Crystal	Space group	Case	Method	Remark	Result
calcium metaniobate	Pbcn	-	Boltzmann equation in the hybrid HSE06	-	relative coherence contribution to the lattice thermal conductivity at room temperature (BTE, HSE06) 15.00 %; max-to-min anisotropy ratio of the phonon thermal conductivity at room temperature from HSE06 BTE calculations 1.95; HSE06 lattice thermal conductivity along the least conductive direction at room temperature 2.86 W/m-K; mean relative phonon linewidth at room temperature (BTE, HSE06) 2.10 %; average κ_L at room temperature (HSE06, BTE) 3.79 W/m-K
magnesium nickel oxide (MgNi9O10)	P-1	-	r2SCAN+U	the magnetic order is undecided	maximum local magnetic moment 1.67 μ_B; magnetic polarization J 0.13 T; energy of the lowest non-ferromagnetic order relative to the ferromagnetic state -99 meV per magnetic atom
B3 aluminum arsenide	-	temperature: 450	Boltzmann equation in r2SCAN+rVV10	-	mean κ_lat at T = 450 K obtained by solving the phonon Boltzmann equation with r2SCAN force constants 58.66 W/m-K; lowest directional κ_L at 450 K (r2SCAN, phonon BTE) 58.66 W/m-K; max/min LTC anisotropy at 450 K (DFT-r2SCAN + BTE) 1.00; average frequency-normalised phonon linewidth at 450 K (Boltzmann transport, r2SCAN) 0.46 %; wave-like tunneling fraction of the lattice thermal conductivity at 450 K from the Boltzmann transport equation with r2SCAN 0.39 %
BeHCl	Immm	-	r2SCAN+rVV10	-	volume per atom 16.7 Å³ per atom
Ga4Se3S	P63mc	-	r2SCAN+D4	-	shear modulus 20 GPa; Young's modulus of elasticity 49 GPa
SrHf(BO3)2	R-3	-	HSE06	-	computed E_g (direct) 7.18 eV; computed electronic band gap E_g with SOC included 7.07 eV
RaRhP	P213	-	r²SCAN	-	incompressibility 84 GPa
strontium calcium ruthenium oxide (Sr3Ca3Ru4O14)	P1	-	r²SCAN	-	shear modulus 65 GPa; Young's modulus of elasticity 173 GPa